1. NiCoB2 (#11): revPBE calculated band gap 0.0 eV
2. GeSi3O8 (#65): revTPSS average electron effective mass 0.38 mₑ
3. MgGaAlO4 (#160), +1.2% biaxial strain in the (11-20) plane: PBEsol strain energy per atom 2.035 meV/atom, ⟨σ∥⟩ (tension positive) 2.812 GPa
4. Li3PTe4 (#121): PBE a 6.547 Å, lattice constant c 11.20 Å, crystallographic density Dx 3.889 g/cm^3, avg. NN distance rNN 2.606 Å
5. Nb5CN4 (#166), at 20 GPa: LDA density of electronic states g(E) within roughly 0.2 eV on either side of the Fermi level 0.406 states/eV per atom
6. Hf3SiO8 (#71): r2SCAN directionally averaged hole effective mass (harmonic mean) 1.714 mₑ
7. Cd3SSeTe (#156): PET-OMat-S (machine-learned potential) minimum optical phonon frequency ω_min at the Γ point (imaginary modes negative) 26.51 cm^-1
8. Mg2SSe (P-4m2), -1% biaxial strain in the (001) plane: PBEsol a 4.058 Å, lattice constant c 5.867 Å, crystallographic density Dx 2.744 g/cm^3, avg. NN distance rNN 2.482 Å, shortest Se–neighbor distance in the first coordination shell 2.548 Å, maximum distance from Se to its first-shell neighbors 2.548 Å
9. InTaS2 (#194): PBE E_form -0.9 eV/atom
10. cubic Na3SbSe4, +2% biaxial strain in the (001) plane, other dimensions held: HSE03 calculated minimum direct band gap 1.693 eV
11. VSnS2Se2 (#187): PBE+D3(BJ) magnetic moment 0.1 Bohr magnetons per atom
12. SnO, two-dimensional structure: PBE E_vac − E_VBM 5.4 eV
13. GeC3O8 (C2): MACE-MPA-0 (machine-learned potential) bulk modulus K 71 GPa
14. GaTe, two-dimensional structure: LDA calculated minimum direct band gap 1.538 eV
15. PtV3 (#223): LDA crystallographic density Dx 11.01 g/cm^3, avg. NN distance rNN 2.428 Å, a 4.717 Å, mean distance d_avg of the 12 nearest atoms from the Pt site 2.637 Å; vs experiment: a = 4.814 Å (A15)
16. SiGe (#166), -0.75% biaxial strain in the (0001) plane: PW91 volume per atom 22 Å^3/atom